First-principles data

## otherwise clean InSb(110), reaction H* → H(g) (desorption of a radical) at a surface In atom, a neighbouring Sb bears nothing, 1.80 nm² cell
r2SCAN+rVV10 results
remark: not checked against measurements
desorption energy: 1.54 eV

## Ge(111), with one H on each top Ge atom, adsorbed product of the step Ge-H* + MoO2Cl2 → Ge-MoO2Cl* + HCl, coverage 0.80 per nm²
r2SCAN on r2SCAN+rVV10 geometries results
remark: the product may have lower forms
shift of the vacuum level by the adsorbate (relative to the adsorbate-free surface): 0.41 eV